Simulation summary

monoclinic CaGa4O7 (space group #15) by r2SCAN => centroid of the Ca-projected phonon DOS 220 1/cm, centroid of the Ga-projected phonon DOS 252 1/cm, centroid of the O-projected phonon DOS 467 1/cm
monoclinic SrCrF5 (space group #15) by r2SCAN+U => centroid of the Sr-projected phonon DOS 149 1/cm, centroid of the Cr-projected phonon DOS 340 1/cm, centroid of the F-projected phonon DOS 285 1/cm
orthorhombic YAsSe (space group #62) by r2SCAN => centroid of the Y-projected phonon DOS 144 1/cm, centroid of the As-projected phonon DOS 143 1/cm, centroid of the Se-projected phonon DOS 152 1/cm
BaSm2O4 (space group Pnma) by r2SCAN => centroid of the Ba-projected phonon DOS 106 1/cm, centroid of the Sm-projected phonon DOS 140 1/cm, centroid of the O-projected phonon DOS 345 1/cm
B27 TiSi by r2SCAN => average phonon frequency ⟨ω⟩ 297 1/cm, Debye temperature Θ_D based on the mean phonon frequency ⟨ω⟩ 570 K, largest gap in the phonon spectrum 17 1/cm, zero-point energy correction 55.3 meV per atom, specific heat at constant volume at 298 K 0.549 kJ/(kg K)
rhombohedral Y6IrO12 (space group #148) by r2SCAN => centroid of the Y-projected phonon DOS 190 1/cm, centroid of the Ir-projected phonon DOS 198 1/cm, centroid of the O-projected phonon DOS 417 1/cm
tetragonal ordered Hf0.5Ti0.5N (space group #141) by r2SCAN => centroid of the Hf-projected phonon DOS 151 1/cm, centroid of the Ti-projected phonon DOS 213 1/cm, centroid of the N-projected phonon DOS 511 1/cm
trigonal CrTiAsO6 (space group #163) by r2SCAN+U => centroid of the Cr-projected phonon DOS 279 1/cm, centroid of the Ti-projected phonon DOS 316 1/cm, centroid of the As-projected phonon DOS 301 1/cm, centroid of the O-projected phonon DOS 497 1/cm
orthorhombic Sc2InIrO8 (space group #65) by r2SCAN => centroid of the Sc-projected phonon DOS 255 1/cm, centroid of the In-projected phonon DOS 157 1/cm, centroid of the Ir-projected phonon DOS 213 1/cm, centroid of the O-projected phonon DOS 428 1/cm
rhombohedral KLuS2 (space group #166) by r2SCAN => centroid of the K-projected phonon DOS 129 1/cm, centroid of the Lu-projected phonon DOS 103 1/cm, centroid of the S-projected phonon DOS 229 1/cm
monoclinic Na2Ti3O7 (space group #11) by r2SCAN => centroid of the Na-projected phonon DOS 156 1/cm, centroid of the Ti-projected phonon DOS 330 1/cm, centroid of the O-projected phonon DOS 427 1/cm
Li2PtGa (space group F-43m) by r2SCAN => centroid of the Li-projected phonon DOS 360 1/cm, centroid of the Pt-projected phonon DOS 87 1/cm, centroid of the Ga-projected phonon DOS 149 1/cm